crystal	symmetry	case	functional	result
Ti2FeIr2PdAl2	P-4m2, No. 115	-	TM	DOS within ~0.2 eV of EF 0.436 states/eV per atom; spin polarization near the Fermi level 32.86 %; maximum site-projected spin moment 0.787 Bohr magnetons
Sr2ScNbO6	P4/mbm, No. 127	-	HSE	average volume per atom 13.2 Å^3/atom
IrCo2Cu2Al	Imm2, No. 44	at 12 gigapascals	GGA-PBEsol	DOS within ~0.2 eV of EF 1.045 states/eV per atom; spin polarization near the Fermi level -46.93 %; maximum site-projected spin moment 1.128 Bohr magnetons
ThBi	R-3m, No. 166	-	HSE	calculated electronic band gap 0.00 eV
BaAl2ZrO6	P4/mmm, No. 123	-	MACE-MPA-0 (machine-learned potential)	softest optical mode frequency at q = 0 (negative if unstable) -215.3 cm-1
CrPt3S8	C2/m	-	vdW-DF-cx	DOS within ~0.4 eV of EF 0.272 states/eV per atom; spin polarization near the Fermi level 29.69 %; maximum site-projected spin moment 2.593 Bohr magnetons
wurtzite ZnS	P6_3mc, No. 186	ε_biax = +3% in the (11-20) plane	Stillinger-Weber (force field)	softest optical mode frequency at q = 0 (negative if unstable) 89.61 cm-1
ScPt5Sb	P4/mmm, No. 123	at 3 gigapascals	DFT-LDA	calculated electronic band gap 0.00 eV
PdAg6	R-3m	-	r²SCAN	average volume per atom 17.0 Å^3/atom
Na2HCl	P4/mmm, No. 123	-	HSE	strong-absorption onset (α = 10 μm⁻¹) 5.306 eV; R(589 nm) 5.546 %; index of refraction at 589 nm 1.616; imaginary part of the refractive index at 589 nm 0.000; index of refraction at 193 nm 1.907; imaginary part of the refractive index at 193 nm 0.904
ZrTi2Ta6	C2/m, No. 12	-	r²SCAN	incompressibility 162 GPa
Ba2PtNi3	R-3m, No. 166	ε_[0001] = -2%, uniaxial	GGA-PBEsol	average volume per atom 17.9 Å^3/atom